the RuCoAl4 (11-20) surface in R-3m, no. 166 (4.0 Å film) was studied in GGA-PBE, where its density of states within about 0.2 eV of the Fermi energy equals 0.596 states/eV per atom. Within PET-OMAD-S (machine-learned potential), substitutional Cu on the Au site (Cu_Au) in Nb3Au in Pm-3n, no. 223 (1 in 8) is found to have a substitution energy of 0.97 eV. Within GGA-PBEsol, ordered Sn0.25Ge0.75Se in Pm-3m, no. 221 is found to have a formation energy of -0.26 eV per atom. ZnGeO3 in C2/m, no. 12 was studied in HSE, where its computed bandgap equals 3.20 eV. In experiments on undoped ZnSe0.5Te0.5 (alloy, F-43m), the band gap is 2.12 eV. Cd substituting for Zn (next to 1 Se and 3 Te) in Zn2SeTe in R3m (1 in 14) was studied in DFT-LDA, where its computed largest energy gap near the Fermi level equals 0.381 eV and its computed energy gap between occupied and unoccupied states equals 0.381 eV. Within GGA-PBE, Ti2NbVO8 in P1, no. 1 (remark: doubtful: it includes the strain energy of another functional's geometry) is found to have a formation energy of -2.76 eV per atom. Within GGA-PBE, TiGeSi in C2/c, no. 15 is found to have a density of states within about 0.4 eV of the Fermi energy of 0.373 states/eV per atom. Within PET-MAD-S 1.6 (machine-learned potential), Zn6As3BrCl2 in P31m is found to have a cell volume per atom of 24.8 A^3/atom. Within GGA-PBEsol, LaYSi in I4/mmm, no. 139 is found to have a formation energy of -0.56 eV per atom. Within GGA-PBEsol, the FeSi-type RhSn (001) surface (7.6 Å film) is found to have an electron work function of 4.49 eV. Within DFT-LDA, substitutional N on the O site (N_O) (site 2 of 6) in CuZnO2 in P3m1, no. 156 (1 in 18) (remark: doubtful: it includes the strain energy of another functional's geometry) is found to have a substitution energy of 3.75 eV. Within GGA-PBE, the (110) surface of Mg3ZnO4 in P4/mmm (10.6 Å film) (remark: doubtful: it includes the strain energy of another functional's geometry) is found to have a surface energy σ of 0.77 J/m^2.